Simulation summary

r2SCAN run on CaAu4In2 (I4/mmm) finished: density of states within about 0.2 eV of the Fermi level = 0.265 states/eV per atom
LDA run on Ti2TaAl (P4/mmm, no. 123) finished: theoretical band gap = 0.00 eV